Sc4PtCu2Al [R-3m]
functional: HISS
theoretical band-gap energy: 0.00 eV

Zr2VGe6 [C222]
functional: HSE06
theoretical band-gap energy: 0.00 eV

ZnAl(110) surface [P4/mmm], 7.9 Å thin film
functional: HSE06
theoretical band-gap energy: 0.00 eV

Ti2RuNi2Al5(101) surface [P4/mmm], 8.6 Å thin film
functional: HISS
theoretical band-gap energy: 0.00 eV

LaIn2BiSe4 [P2/m]
functional: PBEsol
theoretical band-gap energy: 0.00 eV

TaW3Mo4 [Immm]
functional: r²SCAN
theoretical band-gap energy: 0.00 eV

HfV2P(100) surface [Cmcm], 5.0 Å thin film
functional: r²SCAN
theoretical band-gap energy: 0.00 eV

TiV3C2P2 [P3m1], (11-20) surface, 6.1 Å film
functional: r²SCAN
theoretical band-gap energy: 0.00 eV